| Compound | Symmetry | System | Method | VBM depth below vacuum [eV] |
|---|---|---|---|---|
| rhombohedral CdIn4Sb4Se | R3m | (11-20) face | DFT (r2SCAN) | 4.90 |
| orthorhombic AuS2Br | C222_1 | (010) face | r²SCAN+rVV10 | 6.29 |
| trigonal Ti2V4O9 (titanium vanadium oxide) | P-3c1 | (01-12) face | r²SCAN+U+rVV10 | 4.10 |
| stannite Cu2CdGeSe4 | I-42m | (001) surface | DFT (r2SCAN) | 4.98 |
| wolframite NiWO4 | - | (010) face | r²SCAN+U | 6.96 |
| ScTe2 | Pnma | (101) surface | r²SCAN+rVV10 | 5.13 |
| stannite-type Cu2ZnSiTe4 | - | (001) face | r²SCAN+rVV10 | 4.68 |
| orthorhombic Li2PO2N | Cmc2_1 | (100) face | r²SCAN+rVV10 | 5.29 |
| tetragonal Al2GeTe | I-42d | (110) face | DFT (r2SCAN) | 5.04 |
| tetragonal MgZnS2 (magnesium zinc sulfide) | P-4m2 | (112) face | r²SCAN+rVV10 | 6.50 |
| MgHgCd2Te4 | I-42m | (102) surface | r²SCAN+rVV10 | 5.55 |
| PbAs2O4 | P21/c | (011) surface | DFT (r2SCAN) | 5.77 |
| tetragonal InVO4 (indium vanadium oxide) | I-4 | (100) face | r²SCAN+rVV10 | 8.15 |
| cubic Sc3TiO6 (scandium titanium oxide) | Ia-3 | (111) face | r²SCAN+rVV10 | 2.75 |
| chekhovichite (Bi2Te2O5(TeO3)2) | - | (001) face | DFT (r2SCAN) | 5.60 |
| tetragonal MgCd3Te4 (magnesium cadmium telluride) | I-42m | (102) face | r²SCAN+rVV10 | 5.67 |